DFT results

formula & space group & case & method & remark & isotropic ²⁷Al HFCC [MHz] & b(²⁷Al) = (A_∥ − A_iso)/2 [MHz] \\
\hline
wurtzite AlN & P63mc & Pt on Al's site, charge -1, spin 1, about Cs symmetry, nucleus: Al with 4 N at 1.85 to 1.90 Å, 3.1 Å from the atom with the most spin, mean of 2 alike & hybrid DFT (HSE06) & the isotropic part lacks core polarization & -4.58 & -0.35 \\
θ-Al2O3 & C2/m & Mg-Hf pair (Mg_Al–Hf_Al), charge -1, spin 1/2, on the Al site with 6 O at a mean 1.93 Å and the Al site with 6 O at a mean 1.93 Å, about C1 symmetry, nucleus: Al with 6 O at 1.82 to 1.94 Å, 3.04 Å from the atom with the most spin & PBEsol on HSE06 geometries & the isotropic part lacks core polarization & 84.9 & 1.55 \\